Compound & Symmetry & Method & Smallest commensurate supercell area on GaN(0001) with strain ≤ 2% [Å²] & Epitaxial strain on GaN(0001) (best simple match) [%] \\
\hline
ZnCr3O4 & Cm & r2SCAN meta-GGA & 106 & 4.4 \\
Na$_{2}$AlSi$_{3}$ON$_{5}$ & Pc & r2SCAN meta-GGA & 53 & 14.0 \\